Formula; Space group; Case; Functional; Remark; Result
4H-SiC; P63mc; Hg on Si's site, 4H polytype, charge -1, spin 1/2, on the hexagonal site of Si, about C1 symmetry, nucleus: Si with 4 C at 1.85 to 1.90 Å, 5.01 Å from the atom with the most spin; PBEsol on HSE06 geometries; -; net spin on the atom (in its Voronoi cell) 0.017 electrons
diamond-cubic Ge; Fd-3m; vacancy of Ge next to interstitial H, at the measured lattice, charge 0, spin 1/2, about Cs symmetry, nucleus: Ge with 4 Ge at 2.45 Å, 4.14 Å from the atom with the most spin; HSE06; "probably depends on the cell's size; sensitive to the k-mesh"; "net spin on the atom (in its Voronoi cell) 0.033 electrons; net s spin on the atom (in its PAW sphere) 0.002 electrons; net p spin on the atom (in its PAW sphere) 0.019 electrons; net d spin on the atom (in its PAW sphere) 0.001 electrons"
GaAs; -; Se–vacancy defect pair (Se_{As}–V_{Ga}), charge -1, spin 1/2, about Cs symmetry, nucleus: As with 4 Ga at 2.45 to 2.47 Å, 4.16 Å from the atom with the most spin, mean of 2 alike; HSE06; probably depends on the cell's size; "net spin on the atom (in its Voronoi cell) 0.022 electrons; net p spin on the atom (in its PAW sphere) 0.013 electrons"
MgO; -; F–Ti defect pair (F_{O}–Ti_{Mg}), charge 0, spin 3/2, about Cs symmetry, nucleus: Ti with 5 O at 2.22 to 2.23 Å and 1 F at 2.28 Å, part of the defect and with the most spin; DD-PBE0 on HSE06 geometries; -; net spin on the atom (in its Voronoi cell) 2.185 electrons
hafnon (HfSiO4); -; P–vacancy defect pair (P_{Si}–V_{Si}), charge 0, spin 1/2, about C1 symmetry, nucleus: Si with 4 O at 1.62 to 1.63 Å, 2.9 Å from the atom with the most spin; DD-PBE0 on HSE06 geometries; -; net spin on the atom (in its Voronoi cell) 0.000 electrons
monoclinic ZrO2; -; F–Ga defect pair (F_{O}–Ga_{Zr}), charge +1, spin 1/2, on the O site with 3 Zr at a mean 2.09 Å, about C1 symmetry, nucleus: O with 3 Zr at 2.04 to 2.19 Å, 2.8 Å from the atom with the most spin; r²SCAN on HSE06 geometries; a lower, rearranged state exists; net spin on the atom (in its Voronoi cell) 0.043 electrons
GaN; -; Mn–Sc defect pair (Mn_{Ga}–Sc_{Ga}), charge +2, spin 1, about Cs symmetry, nucleus: Sc with 4 N at 2.04 to 2.14 Å, part of the defect, 3.18 Å from the atom with the most spin; PBEsol on HSE06 geometries; -; net spin on the atom (in its Voronoi cell) 0.016 electrons
α-Al2O3; #167; Cd substituting for Al, charge 0, spin 1/2, about C1 symmetry, nucleus: Cd with 6 O at 2.03 to 2.23 Å, part of the defect, 2.18 Å from the atom with the most spin; r²SCAN on HSE06 geometries; -; net spin on the atom (in its Voronoi cell) 0.134 electrons
HfO2; #29; F–Y defect pair (F_{O}–Y_{Hf}), charge -1, spin 1/2, on the O site with 3 Hf at a mean 2.10 Å, about C1 symmetry, nucleus: Y with 7 O at 2.14 to 2.91 Å and 1 F at 2.36 Å, part of the defect, 3.88 Å from the atom with the most spin; DD-PBE0 on HSE06 geometries; "this charge is never the stable one; the electron may be partly the host's own"; net spin on the atom (in its Voronoi cell) 0.002 electrons
AlN; -; Li–vacancy defect pair (Li_{Al}–V_{N}), charge -2, spin 1/2, about Cs symmetry, nucleus: Al with 3 N at 1.92 to 1.96 Å, 2.99 Å from the atom with the most spin, mean of 2 alike; PBEsol on HSE06 geometries; -; net spin on the atom (in its Voronoi cell) 0.146 electrons
HfZrO4; #7; F–Y defect pair (F_{O}–Y_{Zr}), polar orthorhombic phase, Hf and Zr in alternate (001) planes, charge +1, spin 1/2, on the O site with 1 Hf and 2 Zr at a mean 2.11 Å, about C1 symmetry, nucleus: F with 1 Hf at 2.17 Å, 1 Y at 2.20 Å, 1 Zr at 2.27 Å and 1 O at 2.41 Å, part of the defect, 3.18 Å from the atom with the most spin; HSE06; a lower, rearranged state exists; net spin on the atom (in its Voronoi cell) -0.001 electrons
GaP; -; Tc substituting for Ga, charge -1, spin 1/2, about C3v symmetry, nucleus: Ga with 4 P at 2.34 to 2.37 Å, 3.93 Å from the atom with the most spin, mean of 3 alike; PBEsol on HSE06 geometries; -; net spin on the atom (in its Voronoi cell) 0.036 electrons
c-In2O3; -; Ti–Zn defect pair (Ti_{In}–Zn_{In}), charge +1, spin 1/2, on the In site with 6 O at a mean 2.19 Å and the In site with 6 O at a mean 2.19 Å, about C1 symmetry, nucleus: Ti with 6 O at 1.88 to 2.16 Å, part of the defect, 5.7 Å from the atom with the most spin; r²SCAN on HSE06 geometries; a lower, rearranged state exists; net spin on the atom (in its Voronoi cell) -0.001 electrons
zinc-blende SiGe; #216; Mn substituting for Si, an ordered alloy, charge -2, spin 5/2, about Td symmetry, nucleus: Ge with 3 Si at 2.37 Å and 1 Mn at 2.46 Å, 2.46 Å from the atom with the most spin, mean of 4 alike; PBEsol on HSE06 geometries; -; net spin on the atom (in its Voronoi cell) 0.046 electrons
hexagonal La2O3; P-3m1; Fe on La's site, charge +2, spin 7/2, about Cs symmetry, nucleus: La with 8 O at 2.35 to 2.85 Å, 4.2 Å from the atom with the most spin; PBEsol on HSE06 geometries; not a gapped ground state in this method; net spin on the atom (in its Voronoi cell) -0.007 electrons
Si; -; Au–Fe defect pair (Au_{Si}–Fe_{i}), charge +1, spin 1, about Cs symmetry, nucleus: Si with 4 Si at 2.34 to 2.36 Å, 5.93 Å from the atom with the most spin; HSE06; may be spin-contaminated; "net spin on the atom (in its Voronoi cell) -0.029 electrons; net s spin on the atom (in its PAW sphere) -0.002 electrons; net p spin on the atom (in its PAW sphere) -0.012 electrons; net d spin on the atom (in its PAW sphere) -0.001 electrons"
rutile SnO2; -; Ag substituting for Sn, charge 0, spin 1/2, about C2h symmetry, nucleus: Sn with 6 O at 2.02 to 2.07 Å, 3.21 Å from the atom with the most spin, mean of 2 alike; HSE06; -; "net spin on the atom (in its Voronoi cell) -0.001 electrons; net s spin on the atom (in its PAW sphere) -0.003 electrons; net d spin on the atom (in its PAW sphere) 0.001 electrons"
beta-Si3N4; #176; Bi substituting for Si, charge -2, spin 1/2, about Cs symmetry, nucleus: Bi with 4 N at 2.17 to 2.55 Å, part of the defect and with the most spin; HSE06; -; "net spin on the atom (in its Voronoi cell) 0.493 electrons; net s spin on the atom (in its PAW sphere) -0.001 electrons; net p spin on the atom (in its PAW sphere) 0.322 electrons; net d spin on the atom (in its PAW sphere) 0.013 electrons"
cubic diamond (C); -; substitutional Mn impurity, charge 0, spin 1/2, about D2d symmetry, nucleus: C with 4 C at 1.51 to 1.55 Å, 2.55 Å from the atom with the most spin, mean of 4 alike; r²SCAN on HSE06 geometries; -; net spin on the atom (in its Voronoi cell) 0.017 electrons
zircon-type ZrSiO4; -; La–H defect pair (La_{Zr}–H_{i}), charge +1, spin 1/2, about C1 symmetry, nucleus: Si with 4 O at 1.60 to 1.68 Å, 1.68 Å from the atom with the most spin; PBEsol on HSE06 geometries; this charge is never the stable one; net spin on the atom (in its Voronoi cell) -0.004 electrons
rutile TiO2; P42/mnm; Al on Ti's site next to F on O's site, charge +1, spin 1/2, about C1 symmetry, nucleus: Al with 5 O at 1.85 to 1.94 Å and 1 F at 1.92 Å, part of the defect, 1.94 Å from the atom with the most spin; DD-PBE0 on HSE06 geometries; -; net spin on the atom (in its Voronoi cell) -0.006 electrons
low quartz (SiO2); -; Ga–Zr defect pair (Ga_{Si}–Zr_{Si}), charge 0, spin 1/2, about C1 symmetry, nucleus: Si with 4 O at 1.60 to 1.62 Å, 4.84 Å from the atom with the most spin; r²SCAN on HSE06 geometries; HSE06, which gave the structure, may spread the hole too far; net spin on the atom (in its Voronoi cell) 0.000 electrons
cubic Y2O3; Ia-3; Ca on Y's site next to a vacancy of O, charge 0, spin 1/2, on the Y site with 6 O at a mean 2.28 Å, about C1 symmetry, nucleus: Y with 5 O at 2.17 to 2.31 Å, 3.71 Å from the atom with the most spin; r²SCAN on HSE06 geometries; -; net spin on the atom (in its Voronoi cell) 0.128 electrons
alpha-quartz GeO2; -; Al–Y defect pair (Al_{Ge}–Y_{Ge}), charge -1, spin 1/2, about C1 symmetry, nucleus: Y with 4 O at 2.07 to 2.22 Å, part of the defect, 2.22 Å from the atom with the most spin; PBEsol on HSE06 geometries; -; net spin on the atom (in its Voronoi cell) -0.003 electrons